compound  system  functional  remark  In 3d core-level shift (CLS) from the mean In binding energy in the pristine film [eV]
amorphous InGaZnO4  In atom (neighbours O at 2.03, 2.13, 2.17 and 2.21 Å; H at 1.78 Å; nearest metal Zn at 3.01 Å; 1.78 Å from the defect) at an O vacancy holding one H (charge +1; as H on metal; the missing O was bonded to 3 In; nearest metals In at 2.0 Å, In at 2.1 Å, In at 2.3 Å, Zn at 3.1 Å and In at 3.1 Å)  LAK ΔSCF on r2SCAN geometries  not checked against measurements; a learned potential made the glass; without the cell's charged background, about 0.2 eV higher per unit of positive charge  0.01